Simulation summary

K2NaLaF6 in I4/m was studied in DFT-HSE06 (remark: doubtful: it includes the strain energy of another functional's geometry), where its formation energy per atom equals -3.40 eV/atom.
Hg3PbTe4 in Amm2 (Imm2 order) was studied in DFT-HSE06 (remark: doubtful: it includes the strain energy of another functional's geometry), where its formation energy per atom equals -0.22 eV/atom.
Within HSE06+D3(BJ), La2GeBr2 in P-3m1 is found to have a formation energy per atom of -1.82 eV/atom.
Within DFT-r2SCAN, As4N6O in Pnnm is found to have a formation energy per atom of 0.46 eV/atom.